First-principles data

With r2SCAN, we obtain for Al₂CuW₃ (P2/m, #10) a mean distance from the W site to its 12 nearest neighbours of 2.761 Å.